First-principles data

| Compound | Symmetry | Theory | Calculated band gap Eg [eV] |
|---|---|---|---|
| In3Ga2P2As3 | Cm | HSE06 | 1.00 |